Calculated properties

distorted, bare (100) slab of cubic TaN, surface Ta atom (bonded to 4 N, and to C of the adsorbate; 0.7 Å below the adsorbate-free surface's top heavy atom; one of 2 alike) beside reacted CF (split into C (on N and Ta) and F (on Ta)), coverage 0.65 per nm² by r2SCAN+rVV10 (remark: the thin slab distorts; the surface is metastable, as it has a lower form; other products may be lower) → length of the shortest tantalum–nitrogen bond 2.13 Å, largest bond length d(Ta–N) 2.28 Å, distance from surface Ta to the bonded C atom of the adsorbate 2.16 Å